## cassiterite (SnO₂), Ga atom occupying a Sn lattice site adjacent to a vacant O site, charge +2, spin 1/2, about Cs symmetry, nucleus: Sn with 6 O at 2.02 to 2.20 Å, 2.2 Å from the atom with the most spin
HSE06 results
remark: the isotropic part lacks core polarization
smallest-magnitude principal value of the ¹¹⁹Sn hyperfine tensor: 109 MHz
intermediate-magnitude principal value of the ¹¹⁹Sn hyperfine tensor: 114 MHz
largest-magnitude ¹¹⁹Sn A-tensor principal component: 130 MHz